product complex of the gas-phase reaction Hf(CH3O)(MeCp)2(CH3) + C6H5OH → Hf(OC6H5)(MeCp)2(CH3) + CH3OH, singlet; second reactant: a molecular model of a phenolic hydroxyl; surface modeled: an oxidised carbon mask, or a resist
functional: PBE0-D3(BJ)//ωB97X-D3(BJ)
remark: not checked against measurements
H_rel (298 K, separated reactants as zero): -45.1 kJ mol⁻¹

otherwise H-passivated Si(001)-(2×1) surface, band of the symmetric B-H stretch of BH2 bonded to Ge and Si (one mode per cell) at the reacting site after the step B2H6(g) → BH3* + BH3(g) (at the two atoms of one dimer (bare Si and bare Ge)), computational cell 2.4 nm² in area
functional: PBEsol
remark: the product may have lower forms
mean internuclear distance r of the bonds taking part in the stretch: 1.208 Å